Simulation summary

crystal, system, functional, remark, IR band intensity per simulation cell (electric field along the surface normal) [km/mol]
otherwise H-saturated Si(110) surface, "band of the Si-H stretch of SiH bonded to three Si (2 modes per cell) at the reacting site after the step SiH3CH3(g) → SiH2CH3* + H* (at two bonded surface atoms (bare Si and bare Si)), simulation cell of 1.3 nm²", r2SCAN+rVV10, "not checked against measurements; this method's intensities are noisy on Si and Ge, and weak ones by twofold or more; the product may have lower forms", 17